First-principles data

Compound  Case  Method  Result
gaseous MoHCl  name: chlorohydridomolybdenum  ωB97X-D3(BJ)  r(Mo-H) 1.708 Å; r(Mo-Cl) 2.269 Å; chlorine–molybdenum–hydrogen angle 114 °
transition state of the gas-phase abstraction MoH2Cp2 + CH3 → MoHCp2 + CH4  doublet PES  ωB97X-D3(BJ)  d(Mo–H) of the breaking bond 1.70 Å; Mayer bond order of the breaking Mo–H bond 0.74; length of the forming C–H bond 1.98 Å; MBO of the forming C–H bond 0.17
reactant complex of the gas-phase ligand exchange MoH2Cp2 + Al(CH3)2Cl → MoHCp2Cl + AlH(CH3)2  2S+1 = 1  ωB97X-D3(BJ)  Mo-H internuclear distance for the bond broken in going from reactants to products 1.69 Å; Mayer bond order of the Mo–H bond broken in the reaction 0.70; Al-Cl internuclear distance for the bond broken in going from reactants to products 2.21 Å; Mayer bond order of the Al–Cl bond broken in the reaction 0.93; Mo-Cl internuclear distance for the bond formed in going from reactants to products 3.95 Å; Mo-Cl MBO (bond formed on reaction) 0.03
the gas-phase insertion MoH2Cp2 + SiF2 → MoH(SiHF2)Cp2  -  ωB97X-D3(BJ)  d(Mo-H) for the reacting bond of reactant 1 1.67 Å; Mayer bond order of the first reactant's reacting molybdenum–hydrogen bond 0.84; Hirshfeld charge q_Mo in reactant 1 0.35 e
the product complex of the gas-phase ligand exchange MoOCl4 + Zn(C2H5)2 → MoO(C2H5)Cl3 + Zn(C2H5)Cl  singlet  ωB97X-V  Mo–H distance for the extra bond between the two reactants 2.22 Å; Mayer bond order (MBO) of the additional Mo–H bond linking the reactants 0.16; d(Cl–Zn) of the shorter extra bond linking the two reactants 2.46 Å; Mayer BO (Cl-Zn, shorter additional reactant–reactant bond) 0.34; d(Cl–Zn) of the longer extra bond linking the two reactants 2.71 Å; Mayer bond order of the longer additional Cl-Zn bond between the two reactants 0.17
product complex of the gas-phase abstraction MoH2Cp2 + O → MoHCp2 + OH  spin multiplicity 3  ωB97X-D3(BJ)  Mo-H internuclear distance for the bond broken in going from reactants to products 2.53 Å; Mayer bond order of the Mo–H bond broken in the reaction 0.05; O-H internuclear distance for the bond formed in going from reactants to products 0.96 Å; O-H MBO (bond formed on reaction) 0.95
gas-phase ligand exchange MoCp(CO)2(NO) + AlH3 → MoH(CO)2(NO) + AlH2Cp  -  ωB97X-D3(BJ)  distance between the newly bonded Mo and H atoms in the first product 1.79 Å; Mayer bond order of the first product's new molybdenum–hydrogen bond 0.90; Hirshfeld charge of Mo in the first product 0.47 e; length of the newly formed Al–C bond in the second product 2.23 Å; BO_Mayer(Al–C) of the new bond in product 2 1.88; Hirshfeld partial charge q(Al) in the second product 0.40 e
gaseous MoH(CO)4  name: tetracarbonylhydridomolybdenum  ωB97X-D3(BJ)  r(Mo-H) 1.676 Å; shortest centre–ligand Mo–C bond distance 2.023 Å; largest Mo–C separation between centre and ligand 2.043 Å; minimum C-Mo-C angle 90 °; largest ∠C–Mo–C 179 °; smallest C–Mo–H valence angle 67 °